Calculations on an As_Te center (6-fold site) in a sheet of Sb₂Te₃ (-2% in-plane biaxial strain, 8.33% As doping) with HSE03 yield a WF of 5.1 eV.